{"compound": "Mg2Sn2SSe3", "space_group": "Pmm2, #25", "method": "MS2", "computed band gap [eV]": 0.7}
{"compound": "layered LiCoO2", "space_group": "R-3m", "system": "+1.2% uniaxial strain along [1-100]", "method": "r2SCAN meta-GGA", "lattice constant a [Å]": 2.832, "lattice constant c [Å]": 13.91, "density [g/cm³]": 5.083, "mean distance to the nearest neighbour [Å]": 1.957, "shortest distance from Co to its first shell of neighbours [Å]": 1.915, "longest distance from Co to its first shell of neighbours [Å]": 1.924, "experiment": "unstrained LiCoO2 (R-3m): density 5.03 g/cm³; unstrained LiCoO2 (hexagonal, ordered rocksalt, R-3m): a = 2.815, c = 14.05 Å (298 K)"}
{"compound": "Ba2Ag", "space_group": "Amm2, #38", "method": "LAK", "density of states within about 0.2 eV of the Fermi level [states/eV per atom]": 0.865, "mean Fermi velocity [10⁵ m/s]": 3.592}
{"compound": "CsKBr2", "space_group": "R-3m", "system": "at 1 GPa", "method": "HSE12", "volume [Å³/atom]": 40}
{"compound": "VNb5N3", "space_group": "Cm, #8", "method": "PET-OMat-S (machine-learned potential)", "energy of formation [eV/atom]": -0.9}
{"compound": "Hg2Zn3SSe4", "space_group": "R3m", "system": "+1.2% biaxial strain in the (11-20) plane", "method": "SCAN+rVV10", "remark": "doubtful: the gap is so narrow that the bands may be crossed or inverted", "computed band gap [eV]": 0.1}
{"compound": "SrHfSb", "space_group": "I4/mmm, #139", "method": "MACE-MPA-0 (machine-learned potential)", "elastic constant C44 [GPa]": 26.65, "Poisson's ratio (Hill average)": 0.288, "longitudinal speed of sound in a polycrystal [km/s]": 3.352, "transverse speed of sound in a polycrystal [km/s]": 1.829, "elastic Debye temperature [K]": 197.5}
{"compound": "Zr2PtSe3STe2", "space_group": "Cm", "method": "BEEF-vdW", "energy of formation [eV/atom]": -0.9}
{"compound": "In2GaAl2Sb5", "space_group": "R3m, #160", "method": "r2SCAN+D3(BJ)-ATM", "remark": "doubtful: the gap is so narrow that the bands may be inverted", "mean electron mass [m_e]": 0.05}
{"compound": "CuPt-ordered GaP0.5As0.5", "system": "+0.5% (0001) biaxial strain", "method": "MACE-MPA-0 (machine-learned potential)", "energy relative to the unstrained cell [meV/atom]": 0.543, "mean in-plane stress, positive in tension [GPa]": 0.778}
{"compound": "Na2NiBr5", "space_group": "I4mm", "method": "DFT (PBEsol)", "density [g/cm³]": 3.815, "mean distance to the nearest neighbour [Å]": 2.574, "lattice constant a [Å]": 7.402, "lattice constant c [Å]": 8.010, "mean distance from the Na site to its 10 nearest neighbours [Å]": 3.396}
{"compound": "Zr3SeS5", "space_group": "R3", "system": "+1% biaxial strain in the (0001) plane, other dimensions held", "method": "GLLB-SC", "computed band gap [eV]": 2.1}
{"compound": "MoPt2Ag", "space_group": "P4/mmm", "method": "DFT (PBEsol)", "density of states within about 0.2 eV of the Fermi level [states/eV per atom]": 0.540, "mean Fermi velocity [10⁵ m/s]": 5.274, "shear modulus (Hill average) [GPa]": 95.90, "Young's modulus (Hill average) [GPa]": 251.7, "elastic constant C11 [GPa]": 408.2, "elastic constant C12 [GPa]": 105.9}
{"compound": "chalcopyrite lithium indium ditelluride", "system": "+2.4% (110) biaxial strain", "method": "r2SCAN meta-GGA", "static permittivity": 9, "experiment": "unstrained LiInTe2 (tetragonal, I-42d): static permittivity 7.9"}
{"compound": "Zr2ZnSi", "space_group": "P4/mmm", "method": "optB86b-vdW", "density of states within about 0.2 eV of the Fermi level [states/eV per atom]": 0.800, "mean Fermi velocity [10⁵ m/s]": 3.989}
{"compound": "Rh2CuGa", "space_group": "Fm-3m", "system": "on the lattice of Rh2CuSn", "method": "r2SCAN meta-GGA", "phonon-limited resistivity at 300 K [μΩ cm]": 11}
{"compound": "ScInAl2N4", "space_group": "C2/m, #12", "system": "+0.8% (100) biaxial strain", "method": "r2SCAN meta-GGA", "energy relative to the unstrained cell [meV/atom]": 2.060, "mean in-plane stress, positive in tension [GPa]": 4.330}
{"compound": "Cs2Al2As2S", "space_group": "C2/m, #12", "method": "rMS-RPBEl", "volume [Å³/atom]": 32}
{"compound": "Cu2CdGeSe3S", "space_group": "P1", "method": "DFT (PBEsol)", "bulk modulus [GPa]": 68}
{"compound": "RuAl5", "space_group": "P-62m, #189", "method": "HSE06 hybrid DFT", "density of states within about 0.2 eV of the Fermi level [states/eV per atom]": 0.314}
{"compound": "Nb4TiMo3", "space_group": "P4/mmm, #123", "method": "r2SCAN meta-GGA", "volume [Å³/atom]": 17}
{"compound": "HfTi2Sn", "space_group": "Pmmm", "method": "DFT (PBEsol)", "lowest optical phonon at the zone centre (negative if imaginary) [cm⁻¹]": 108.9, "electron-phonon coupling constant λ": 0.571, "electrons' mean free path at 300 K [nm]": 2.694}
{"compound": "Ba3InO", "space_group": "Pm-3m, #221", "method": "SevenNet-0 (machine-learned potential)", "longitudinal speed of sound in a polycrystal [km/s]": 3.431, "transverse speed of sound in a polycrystal [km/s]": 1.693, "elastic Debye temperature [K]": 174.6}
{"compound": "strontium (Sr)", "space_group": "Fm-3m, #225", "method": "HSE06 hybrid DFT", "computed band gap [eV]": 0.0, "experiment": "band gap 0 eV (fcc, a metal, no gap)"}